Ca$_2$Ni$_4$ZnGa$_3$ (No. 115) was studied in r2SCAN meta-GGA, where its DOS at the Fermi level equals 0.51 per eV per atom.

ScIr2Al (Fm-3m) was studied in r2SCAN meta-GGA, where its DOS at E$_F$ with SOC equals 0.06 per eV per atom and its SOC-corrected cohesive energy equals 6.16 eV atom⁻¹.

La$_2$PtGa$_3$ (No. 25) was studied in r2SCAN meta-GGA, where its C$_{11}$ equals 80.4 GPa, its C$_{12}$ equals 64.8 GPa, its C$_{13}$ equals 56.6 GPa, its C$_{22}$ equals 131 GPa, its C$_{23}$ equals 70.1 GPa and its C$_{33}$ equals 146 GPa.

CaBiS$_2$F (No. 129) was studied in r2SCAN+rVV10, where its electron density-of-states effective mass equals 1.1 m_e, its effective conduction band density of states (300 K) equals 2.9e+19 cm⁻³, its E$_{CB2}$ − E$_{CB1}$ equals 0.00 eV, its effective mass (holes) equals 0.18 m_e, its density-of-states mass m$_d$* for holes equals 1.2 m_e and its effective density of states for holes at T = 300 K equals 3.2e+19 cm⁻³.